- Rb6AuH3Cl2 (space group C2/m): r²SCAN+rVV10 heat of formation -0.91 eV/atom
- Rh2NiGa (space group Fm-3m): r2SCAN meta-GGA heat of formation -0.41 eV/atom